{"formula": "cubic cesium auride", "sg": "Pm-3m", "case": "-3.6% uniaxial strain along [001]", "xc": "PBEsol+D3", "effective mass of electrons [mₑ]": 0.22}
{"formula": "magnesium aluminate spinel", "sg": "Fd-3m", "case": "-1.5% biaxial strain in the (001) plane", "xc": "PBE0@PBE", "calculated E_gap [eV]": 7.91}